We ran DFT (r2SCAN) on a 2D sheet of TiNbMoS6 (remark: doubtful: the cell and its end members may not have kept one structure) and found that its E_mix (reference: Ti2MoS6 and Nb2MoS6 sheets of the same type) is 14.59 meV/atom.
We ran SCAN on Sr2PtLi in Cm and found that its calculated band gap is 0.00 eV.